fully H-covered Si(111) (one terminal H per top Si), reacted CF3COOH (turned into C2H2F3O2 (with H from the slab, on Si)), areal coverage of 0.87 per square nanometer / r2SCAN on r2SCAN+rVV10 geometries (remark: other products may be lower) / change in vacuum level on adsorption (after minus before) 0.30 eV
OH-terminated amorphous InGaZnO$_4$ (6.9 OH nm⁻²), adsorbed product of the step O-H* + O-AlCl2* → (O)2AlCl* + HCl (earlier: AlCl3 monomer binds at O-H and loses Cl as HCl), areal coverage of 0.86 per square nanometer / r2SCAN on r2SCAN+rVV10 geometries (remark: one small patch, and a learned potential made the glass; the surface is metastable, as it has a lower form; the product may have lower forms) / change in vacuum level on adsorption (after minus before) 0.99 eV
α-cristobalite SiO$_2$(101) surface with 2.4 OSi(CH3)3 and 2.4 OH groups per nm², intact adsorbed InCl3, areal coverage of 0.61 per square nanometer / r2SCAN on r2SCAN+rVV10 geometries (remark: one of several forms of this termination) / change in vacuum level on adsorption (after minus before) 0.46 eV
clean GaAs(110) surface, reacted SF6 (split into F3S (with no bond to the surface) and 3 × F (on Ga)), areal coverage of 0.74 per square nanometer / r2SCAN on r2SCAN+rVV10 geometries (remark: other products may be lower) / change in vacuum level on adsorption (after minus before) -0.04 eV